G₀W₀@r2SCAN (with r2SCAN's spin-orbit coupling added) run on CsBrF6 (R-3, #148) finished: theoretical minimum direct band gap (G0W0+SOC) = 7.16 eV, theoretical Eg,dir − Eg (G0W0+SOC) = 0.00 eV
G₀W₀@r2SCAN (with r2SCAN's spin-orbit coupling added) run on NbS2Br2 (C2/m, #12) finished: theoretical minimum direct band gap (G0W0+SOC) = 2.68 eV, theoretical Eg,dir − Eg (G0W0+SOC) = 0.03 eV
G₀W₀@r2SCAN (with r2SCAN's spin-orbit coupling added) run on BaSnS2 (R-3m) finished: theoretical minimum direct band gap (G0W0+SOC) = 2.19 eV, theoretical Eg,dir − Eg (G0W0+SOC) = 0.03 eV
G₀W₀@r2SCAN (with r2SCAN's spin-orbit coupling added) run on Ba4N2IBr (R-3m, #166) finished: theoretical minimum direct band gap (G0W0+SOC) = 2.08 eV, theoretical Eg,dir − Eg (G0W0+SOC) = 0.00 eV
G₀W₀@r2SCAN (with r2SCAN's spin-orbit coupling added) run on CaI2O6 (P21, #4) finished: theoretical minimum direct band gap (G0W0+SOC) = 6.33 eV, theoretical Eg,dir − Eg (G0W0+SOC) = 0.03 eV
G₀W₀@r2SCAN (with r2SCAN's spin-orbit coupling added) run on SrHgTeS (Cmc21) finished: theoretical minimum direct band gap (G0W0+SOC) = 1.48 eV, theoretical Eg,dir − Eg (G0W0+SOC) = 0.01 eV
G₀W₀@r2SCAN run on CaCN2 (R-3m, #166) finished: theoretical minimum direct band gap (G0W0+SOC) = 6.67 eV, theoretical Eg,dir − Eg (G0W0+SOC) = 0.70 eV
G₀W₀@r2SCAN (with r2SCAN's spin-orbit coupling added) run on α-GeTe (R3m) finished: theoretical minimum direct band gap (G0W0+SOC) = 0.91 eV, theoretical Eg,dir − Eg (G0W0+SOC) = 0.29 eV